DFT results

With DFT-r2SCAN, we obtain for the (110) surface of InGaO2 [Ima2] (remark: perhaps lowered by a distortion) a surface formation energy of 0.5 J/m². With r2SCAN+rVV10, we obtain for the (100) face of orthorhombic phosphorus sesquisulfide [No. 62] a surface formation energy of 0.2 J/m².